At the PET-OMat-S (machine-learned potential) level, Sn2Fe3Nb2 (No. 160) shows a shear modulus (Hill average) of 71.79 GPa, a Young's modulus (Hill average) of 188.5 GPa, an elastic constant C11 of 261.8 GPa, an elastic constant C12 of 128.0 GPa, an elastic constant C13 of 120.0 GPa and an elastic constant C33 of 252.7 GPa.